DFT results

With HSE06, we obtain for Cs2CoPu3O12 in R-3m a calculated direct gap E_g^dir of 1.76 eV.
With r2SCAN, we obtain for AgZnRuF6 in #163 a Ru–F nearest-neighbor distance of 2.01 Å, a Zn–F nearest-neighbor distance of 2.04 Å and an Ag–F nearest-neighbor distance of 2.44 Å.
Calculations on Ca2PdSb2 in #12 with r²SCAN+rVV10 yield an orbital-resolved DOS at E_F for Ca 3d (eV⁻¹ per Ca atom) of 0.34, an orbital-resolved DOS at E_F for Pd 4d (eV⁻¹ per Pd atom) of 0.27, an orbital-resolved DOS at E_F for Sb 5s (eV⁻¹ per Sb atom) of 0.040 and an orbital-resolved DOS at E_F for Sb 5p (eV⁻¹ per Sb atom) of 0.65.
With r²SCAN shifted to the HSE06 gap, we obtain for ScGaO3 in #185 a refractive index for 589 nm light polarised normal to the c axis of 2.00 and a n_c(589 nm) of 1.98.
With r2SCAN, we obtain for Na2HgPb in F-43m an intraband plasma frequency of 3.48 eV, a v_F,rms of 9.28 ×10⁵ m/s and a product of electrical resistivity ρ and carrier mean free path λ of 38.8 ×10⁻¹⁶ Ω m².
With r2SCAN, we obtain for Nb4CuP in #124 an elastic modulus c11 of 311 GPa, an elastic modulus c12 of 143 GPa, an elastic modulus c13 of 147 GPa, an elastic modulus c33 of 288 GPa, an elastic modulus c44 of 100 GPa and an elastic modulus c66 of 105 GPa.
With r²SCAN+rVV10, we obtain for La6As3P2Te in #12 a bulk modulus B of 72 GPa.
Calculations on C6H6N2O8U in Pc with r²SCAN+rVV10 yield an O 2p orbital occupancy per atom of 4.6, an occupied O 2p band centre relative to the VBM of -3.02 eV, a N 2p orbital occupancy per atom of 3.6, an occupied N 2p band centre relative to the VBM of -4.20 eV, a H 1s orbital occupancy per atom of 0.5 and an occupied H 1s band centre relative to the VBM of -6.31 eV.
Calculations on SrPdGa2Ge in #63 with r2SCAN yield an imaginary part of the interband dielectric function at 0.5 eV of 24, an imaginary part of the interband dielectric function at 0.75 eV of 34, an imaginary part of the interband dielectric function at 1 eV of 39, an imaginary part of the interband dielectric function at 1.25 eV of 30, an imaginary part of the interband dielectric function at 1.5 eV of 23 and an imaginary part of the interband dielectric function at 2 eV of 16.
Calculations on Mg5Pt4Ga in #123 with r2SCAN yield a Pt 5d orbital occupancy per atom of 9.4, a Pt 5d-band center vs. E_F (occupied states) of -3.38 eV, a Ga 4s orbital occupancy per atom of 1.5, a Ga 4s-band center vs. E_F (occupied states) of -6.15 eV, a Ga 4p orbital occupancy per atom of 2.8 and a Ga 4p-band center vs. E_F (occupied states) of -3.18 eV.
With r2SCAN, we obtain for CsK2NbO4 in #121 an electric field gradient V_zz at O of 0.91 ×10²¹ V/m², an asymmetry parameter η of the O EFG tensor of 0.32, an absolute value of the nuclear quadrupole coupling constant of oxygen of 0.563 MHz and a highest ν_NQR(O) of 0.166 MHz.
Calculations on Zr2(PO4)3 in #167 with r2SCAN yield a Zr 4d orbital occupancy per atom of 1.7, a Zr 4d-band center vs. E_F (occupied states) of -3.85 eV, a P 3p orbital occupancy per atom of 1.0, a P 3p-band center vs. E_F (occupied states) of -4.93 eV, an O 2p orbital occupancy per atom of 4.9 and an O 2p-band center vs. E_F (occupied states) of -2.65 eV.